{"compound": "TiCl4 adsorbed on GaN(0001), with H on three in four of the top Ga atoms", "system": "coverage 0.95 × 10¹⁴ cm⁻², molecular state", "method": "r²SCAN+rVV10", "remark": "the slab has an unscreened polarization field; a bond of the surface opens", "shortest bond from adsorbate Cl to surface Ga [angstrom]": 2.42, "shortest bond from adsorbate Ti to surface H [angstrom]": 1.89, "largest Δd(Ti-Cl) on adsorption [angstrom]": 0.227}
{"compound": "atomic Cl adsorbed on fluorinated β-Ga2O3(010), with 2.9 terminal F and 8.7 bridging F per nm²", "system": "coverage 0.73 per nm²", "method": "r²SCAN+rVV10", "remark": "the surface is metastable, as it has a lower form", "shortest bond from adsorbate Cl to surface Ga [angstrom]": 2.40}